crystal  space group  theory  remark  formation energy per atom [eV/atom]  observed
Sb<sub>2</sub>SeTe<sub>2</sub>  P2/m, No. 10  vdW-DF3-opt2  -  -0.14  -
TiPdNiAu  I-4m2  r2SCAN  -  -0.46  -
Ti5NbRu6  Immm  r2SCAN-L  doubtful: it includes the strain energy of another functional's geometry  -0.69  -
ZrTiO4  Cm  r2SCAN  -  -3.51  ZrTiO4 (Pbcn): formation enthalpy = -2024.1 kJ/mol (298 K)
KTlCu2Cl4  I222  N12  doubtful: it includes the strain energy of another functional's geometry  -0.93  -
Co-Ga compound Co<sub>5</sub>Ga  C2/m, No. 12  AM05  doubtful: it includes the strain energy of another functional's geometry  -0.06  -
Ba2SnSiS6  C2  MACE-MPA-0 (machine-learned potential)  -  -1.19  -
GaAl3N3Sb  P3m1  rVV10  -  -0.96  -
Ti-Ni compound TiNi<sub>5</sub>  F-43m, No. 216  SevenNet-l3i5 (machine-learned potential)  -  -0.28  -
Pt5AgZn6  Cmmm  HSE06  doubtful: it includes the strain energy of another functional's geometry  -0.62  -
potassium tin sulfide KSn<sub>2</sub>S<sub>4</sub>  Cm, No. 8  r2SCAN  -  -0.77  -
MoPdSe4  P21/c  revTPSS  doubtful: it includes the strain energy of another functional's geometry  -0.24  -